First-principles data

| formula | symmetry | method | states at the Fermi level [per eV per atom] |
|---|---|---|---|
| TiNi (nitinol) | Pnma, no. 62 | r²SCAN | 0.55 |
| V2FeB2 | P4/mbm | r²SCAN | 0.40 |
| LaCo₂Al₁₀ intermetallic | Cmcm, no. 63 | r²SCAN | 0.32 |
| barium palladium gallium germanide Ba₂PdGa₃Ge₄ | P4̄m2, no. 115 | r²SCAN | 0.31 |
| SrCaPdAg intermetallic | F4̄3m, no. 216 | r²SCAN | 0.52 |
| Y₆RhIn₂ intermetallic | P6̄2m, no. 189 | r²SCAN | 0.85 |
| Ca₅YZn₆ intermetallic | Cmmm, no. 65 | r²SCAN | 0.61 |
| SrCa₁₄Mg intermetallic | P4/mmm, no. 123 | r²SCAN | 1.11 |
| iron tantalum selenide FeTaSe₃ | Cmc2₁, no. 36 | r²SCAN+rVV10 | 0.15 |
| Pd₅InBi₂ intermetallic | I4/mmm, no. 139 | r²SCAN | 0.33 |
| Pd5Pt4Ge4 | I4/m | r²SCAN | 0.27 |
| Nb₅Pd₄Pt intermetallic | P4/mmm, no. 123 | r²SCAN | 0.71 |
| Ta3Ni20B6 | Fm-3m | r²SCAN | 0.63 |
| Ru₄CuGa₅ intermetallic | P4/mmm, no. 123 | r²SCAN | 0.59 |
| scandium iridium germanide ScIrGe | P6̄2m, no. 189 | r²SCAN | 0.28 |
| niobium sulfide Nb₃S₄ | P6₃/m, no. 176 | r²SCAN | 0.48 |
| La3Rh4Pb13 | Pm-3n | r²SCAN | 0.37 |
| Pt₈CuGa₂ intermetallic | C2/m, no. 12 | r²SCAN | 0.74 |
| Se2 Sr1 Te1 | Pm, no. 6 | r²SCAN+rVV10 | 0.19 |
| FeRh3Al4 | P4/mmm | r²SCAN | 0.15 |
| calcium yttrium telluride Ca₄YTe₅ | I4/mmm, no. 139 | r²SCAN+rVV10 | 0.19 |
| C1 Si2 W2 Y2 | C2/m, no. 12 | r²SCAN | 0.25 |
| Hf₆Co₅Ru intermetallic | Immm, no. 71 | r²SCAN | 0.43 |
| C4 N1 O3 Ti8 | R3̄m, no. 166 | r²SCAN | 0.37 |